Simulation summary

HSE06 ΔSCF on r2SCAN+rVV10 geometries predicts that a Cl atom (bonded to Sn; 4.5 Å above the adsorbate-free surface's top heavy atom) of intact adsorbed SnCl4 on α-cristobalite SiO₂(101) surface with 4.9 single silanol groups per nm² (0.61 nm⁻² coverage) (remark: not checked against measurements) has a ΔBE(Cl 2p3/2) vs. Cl bonded to Sn in SnCl₄(g) of -1.58 eV.
PBEsol on r2SCAN+rVV10 geometries gives a substrate-free SnO₂ film (tetragonal rutile, P42/mnm) with (110) orientation and 8 layers of cations (bare surfaces) (remark: not checked against measurements) a surface energy (mean of both faces) of 1.16 J m⁻², a relative energy with respect to the bulk rutile phase (P42/mnm) of 194.5 meV per cation and an absolute electrostatic potential energy difference between the vacuum regions on either side of the slab of 0.00 eV.
r2SCAN+rVV10 predicts that hexafluorobutadiene adsorbed on fluorinated monoclinic ZrO2(-111), with 18.0 F per nm² (undissociated, 0.75 molecules/nm²) (remark: not checked against measurements; the surface is metastable, as it has a lower form) has an E_slab+ads − E_slab − E_ads,free of -0.66 eV.
HSE06 (relaxed in HSE06) predicts that V_O containing one H in amorphous In_3Ga_1Zn_1O_x (remark: a learned potential made the glass; not checked against measurements; in r2SCAN it would probably ionise first at some sites) has a standard deviation across sites of the minimum activation energy for a single hop of H from a metal to a hydroxyl, in the +1 charge state of 0.37 eV and a standard deviation of the easiest single hop's barrier height over sites, for H hopping from metal to metal in charge state +1 of 0.64 eV.
r2SCAN+rVV10 predicts that SrHfO₃ (perovskite, 8 f.u.) with Sr-for-Hf substitution (×1) and O vacancy (×1) (most stable configuration found, fully relaxed, P1 symmetry, pseudocubic a ≤ b ≤ c) (remark: not checked against measurements; includes local shifts around the defects) has a mean polar displacement Δ_Hf along a of 0.056 Å, a site-averaged Hf polar displacement δb of 0.014 Å, an avg. Hf polar shift ∥ c of 0.031 Å and a P_ion (formal charges) of 11.5 μC/cm2.
r2SCAN+rVV10 predicts that one Au atom on free-standing pristine monolayer 1H-MoSe2 (remark: this method missed its lab check) has a depth of the deepest binding site below the free-atom energy (positive if bound) of 1.04 eV, a transition-state energy relative to the isolated atom, for passage through the sheet of 2.73 eV, an energy change on moving one Au atom from the bulk to its most stable site of 2.78 eV and a relative energy of the pass-through transition state (zero: Au atom in its bulk) of 6.54 eV.
r2SCAN+rVV10 with HSE06 band edges predicts that interstitial Ni in trigonal Te (P3121) (remark: a lower state may be missing; a further charge may be stable; this method missed its lab check) has a max. stable charge state q of 1 e and a lowest stable net charge of 0.00 e.
ωB97M-V/SMD//B3LYP-D4 with 12 explicit outer waters gives the aqueous equilibrium C4H4O5²⁻ ⇌ C4H3O5³⁻ + H⁺ (ligand, in any protonation state: L-malate) (remark: the method's mean absolute error on like measurements is 1.1 log units) a pKa value at 25 °C of 15.4 and a standard reaction free energy ΔG° at 25 °C of 87.9 kJ/mol.
r2SCAN+rVV10 gives the etch step *Ga + *OH + HBr(g) → *Ga-Br + H2O(g) (HBr turning OH into H2O) on GaN(101̄0) with coadsorbed OH (one on each surface Ga) and H (one on each surface N) (0.99 nm² surface cell) a zero-point energy correction to the reaction energy from separated reactants to separated products of 0.06 eV.
DFT-HSE06 gives an O vacancy in amorphous In-Ga-Zn oxide (In:Ga:Zn = 2:1:1) (mean over sites) (remark: a learned potential made the glass; not checked against measurements) a minimum one-hop energy barrier for vacancy migration, charge +2 of 0.63 eV.
HSE06-D3(BJ)//r2SCAN+rVV10 with a CCSD(T) cluster correction gives the reaction H(g) + Cl* → HCl(g) (abstraction by a radical) at a surface Si atom on biaxially strained Cl-covered Si(001)-(2×1), ε = −1.5% (2.29 nm² surface cell) (remark: not checked against measurements) a precursor-state adsorption energy before reaction (negative = bound) of -0.01 eV, an energy of reaction between isolated reactants and isolated products of -0.37 eV, an energy change from separated reactants to products still adsorbed on the surface of -0.58 eV and a desorption energy of the gas-phase product of 0.21 eV.
optB88-vdW//PBE0-D3(BJ) gives the gas-phase reaction Al(iPr-amd)I2 → Al(CH3CH(CH3)NC(CH3)NCHCH3)I2 + CH3 (iPr-amd: N,N'-diisopropylacetamidinate) (remark: not checked against measurements) a heat of reaction, ΔH, at 298 K of 300.7 kJ/mol.